| Compound | Space group | Case | Method | Result | experimental value |
|---|---|---|---|---|---|
| ordered GaAs0.5Sb0.5 | Pmm2, No. 25 | substitutional Ge on the As site (GeAs) (site 1 of 2), 1 in 6 | DFT (PBE) | a-axis lattice constant 4.225 Å; cell length b 12.72 Å; c lattice constant 5.988 Å; mean dopant-site bond length (CN = 4) 2.490 Å; relative variation of the volume per atom -0.265 % | - |
| ordered Hg0.5Zn0.5Se | R3m, No. 160 | - | DFT (PBE) | a-axis lattice constant 4.228 Å; c lattice constant 20.90 Å; ρ 6.526 g/cm^3; mean NN distance 2.540 Å; shortest interatomic contact 2.470 Å | - |
| W3GeSi5 | Fmm2, No. 42 | substitutional As on the Si site (AsSi) (next to 3 Ge, 2 Si and 5 W), 1 in 15 | DFT (PBEsol) | a-axis lattice constant 4.565 Å; cell length b 13.70 Å; c lattice constant 7.908 Å; mean dopant-site bond length (CN = 10) 2.660 Å; relative variation of the volume per atom 0.904 % | - |
| Ge3Si3N8 | R3 | Ga substituting for Si, 1 in 6 | DFT (PBEsol) | a-axis lattice constant 9.421 Å; c lattice constant 5.792 Å; mean dopant-site bond length (CN = 4) 1.921 Å; relative variation of the volume per atom 2.035 % | - |
| 1T-tantalum(IV) sulfide | - | - | PBE+D3(BJ) | a-axis lattice constant 3.327 Å; c lattice constant 5.782 Å; ρ 7.341 g/cm^3; mean NN distance 2.466 Å; mean interlayer d-spacing 5.782 Å | a = 3.36, c = 5.9 Å (1T, 298 K, powder X-ray diffraction), density 7.16 g/cm³ (1s, x-ray) |
| Na (sodium) | R-3m, No. 166 | - | DFT (PBEsol) | a-axis lattice constant 5.900 Å; c lattice constant 3.608 Å; ρ 1.053 g/cm^3; mean NN distance 3.608 Å; mean interatomic distance between sodium and its 8 nearest neighbouring atoms 3.611 Å | Na (Im-3m): density 970 kg/m³ (at STP) |
| Pt2SSe2Te | P3m1, No. 156 | - | PBE+D3(BJ) | a-axis lattice constant 3.806 Å; c lattice constant 9.591 Å; ρ 9.768 g/cm^3; mean NN distance 2.532 Å; mean interlayer d-spacing 9.591 Å | - |
| CuAu-ordered In0.5Ga0.5Sb | P-4m2, No. 115 | - | DFT (LDA) | a-axis lattice constant 4.427 Å; c lattice constant 6.265 Å | - |